intermetallic Ni2ZnCu (Fm-3m) | DFT (r2SCAN) | volume 11.2 Å³/atom